Calculations on the (110) surface of CaY3Bi4 (P2/c) (11.2 Å film) with HSEsol (remark: doubtful) yield a mean density of states in a window of roughly ±0.2 eV centred on EF of 0.493 states/eV per atom. Calculations on the (110) surface of Ta4WMo (P4/mmm) (4.5 Å film) with HSE06 hybrid DFT (remark: doubtful) yield a mean density of states in a window of roughly ±0.2 eV centred on EF of 0.773 states/eV per atom. Calculations on the (0001) surface of Mn (P63/mmc) (4.0 Å film) with vdW-DF3-opt1 yield a mean density of states in a window of roughly ±0.2 eV centred on EF of 1.324 states/eV per atom. Calculations on a (100) slab of Au9Sn (C2/m) (film thickness 14.0 Å) with HSE06 hybrid DFT (remark: doubtful) yield a mean density of states in a window of roughly ±0.2 eV centred on EF of 0.225 states/eV per atom. Calculations on TaNb4 (I4/m) with DFT-LDA yield a mean density of states in a window of roughly ±0.2 eV centred on EF of 1.499 states/eV per atom. Calculations on a (0001) slab of Mn3Co (P63/mmc) (film thickness 5.8 Å) with DFT-LDA (remark: doubtful) yield a mean density of states in a window of roughly ±0.2 eV centred on EF of 1.641 states/eV per atom, a spin polarisation in the vicinity of the Fermi level of -6.96 % and a largest atomic spin magnetic moment of 2.302 Bohr magnetons. With DFT (PBEsol), we obtain for a (11-20)-cut slab of Zr2InN (ca. 10 Å thick, in the ordered crystal's own setting, outermost In sites occupied by Ga) a mean density of states in a window of roughly ±0.2 eV centred on EF of 0.474 states/eV per atom. With r2SCAN+SOC, we obtain for a (10-11) slab of PtAg2 (P-3m1) (film thickness 4.6 Å) a mean density of states in a window of roughly ±0.2 eV centred on EF of 0.479 states/eV per atom. With mBEEF, we obtain for an isolated sheet of Ga4S3Te3 (Cm) (2 layers thick) a mean density of states in a window of roughly ±0.2 eV centred on EF of 0.136 states/eV per atom. Calculations on a (100) slab of TiV5 (Cmmm) (film thickness 6.4 Å) with DFT (PBEsol) yield a mean density of states in a window of roughly ±0.2 eV centred on EF of 1.675 states/eV per atom. With DFT (PBEsol), we obtain for a (101) slab of Sr2Cu6As5 (I4/mmm) (film thickness 8.2 Å) (remark: doubtful: the cells may differ in a second way, such as a distortion that only some of them made, so their differences needn't come from the stated change) a mean density of states in a window of roughly ±0.2 eV centred on EF of 0.383 states/eV per atom. Calculations on MnCo (Pmma) with DFT (PBEsol) yield a mean density of states in a window of roughly ±0.2 eV centred on EF of 0.971 states/eV per atom and a mean Fermi velocity ⟨vF⟩ of 2.808 10⁵ m/s. With r2SCAN meta-GGA, we obtain for a (101)-cut slab of BaRu2As2 (ca. 8 Å thick, in the ordered crystal's own setting, outermost As sites occupied by P) a mean density of states in a window of roughly ±0.2 eV centred on EF of 0.732 states/eV per atom. With MVS, we obtain for MgNiSi (P4/nmm) a mean density of states in a window of roughly ±0.2 eV centred on EF of 0.500 states/eV per atom. Calculations on the (11-20) surface of Mg2YPd4Al (R-3m) (11.3 Å film) with r2SCAN+D3(BJ) yield a mean density of states in a window of roughly ±0.2 eV centred on EF of 0.456 states/eV per atom. With r2SCAN meta-GGA, we obtain for a (001) slab of RhPt2Bi4 (C2/m) (film thickness 6.1 Å) (remark: doubtful) a mean density of states in a window of roughly ±0.2 eV centred on EF of 0.647 states/eV per atom.